First-principles data

Crystal  Space group  System  Theory  Result
W2O3(PO4)2  Pnma, No. 62  -  r2SCAN meta-GGA  per-atom electron population of the occupied W(5d) states 3.1; band center ε_5d − E_VBM of occupied W states -4.14 eV; per-atom electron population of the occupied P(3p) states 1.0; band center ε_3p − E_VBM of occupied P states -5.27 eV; per-atom electron population of the occupied O(2p) states 4.9; band center ε_2p − E_VBM of occupied O states -2.71 eV
MgSb2H2F14  Pnma  121Sb Mössbauer spectrum  r2SCAN meta-GGA  ⟨δ⟩ relative to InSb 9.95 mm/s